one Bi atom on a free-standing graphene membrane with an O-substituted one-ring nanopore (6 C atoms missing, 6 rim atoms replaced by O) by RPBE on r2SCAN+rVV10 geometries (remark: the same calculation in r2SCAN+rVV10 missed its lab check) => binding energy (at its deepest site, against the free atom, positive if bound) -0.11 eV, energy relative to an adatom on the pristine sheet (at its deepest site) -0.01 eV
amorphous InGaZnO₄, O atom (of a hydroxyl; neighbours Ga at 1.92 Å (which has 4 O), In at 2.21 Å (6 O), Zn at 2.29 Å (5 O); H at 0.982 Å; 0.98 Å from the defect) at interstitial H (charge +1; as a hydroxyl; nearest metals Zn at 2.2 Å, Ga at 2.3 Å, In at 2.4 Å, In at 2.6 Å and Zn at 2.7 Å) by r2SCAN with a full core hole (remark: such values missed their lab check; a learned potential made the glass) => shift of the onset of the O K-edge absorption (relative to the same atom without the defect) 2.14 eV, shift of the centroid of the O K-edge absorption (relative to the same atom without the defect) 0.85 eV
cubic silicon [Fd3̄m, #227], Pb on Si's site at the 30° Shockley partial, Burgers vector 1/6⟨112⟩, line along ⟨110⟩, glide plane (111), core structure: glide set, with its core atoms paired along the line, one defect per 15.4 Å of line by r2SCAN => distance from Pb to its nearest atom (in the bulk, charge 0) 2.58 Å, Löwdin charge of Pb (in the bulk, charge 0) 0.08 e, relaxation volume (in the bulk, charge 0) 14.3 Å³
B-tantala, Cl in an interstitial position, with the pure elements as reservoirs by rev-vdW-DF2 with HSE06 band edges (remark: a lower state may be missing; not checked against measurements) => formation energy with Fermi level in mid gap 2.90 eV, most stable charge with Fermi level in mid gap 1 e